With r2SCAN+rVV10, we obtain for Ag(001) on top of Ta-terminated Ta2N(10−11) a separation work of 3.05 J/m², a metal–substrate work of adhesion Wa (not exceeding 2σ_metal) of 2.59 J/m², a wetting angle θ of 0 degrees and a vertical distance across the interface of 1.51 Å. Calculations on orthorhombic MgGeN2(010) deposited on cubic AlP(110) with r2SCAN+rVV10 yield an ideal work of separation (W_sep) of 1.67 J/m², a shortest nearest-neighbour distance across the interface of 1.75 Å and an interface dipole (ID) of -0.72 eV.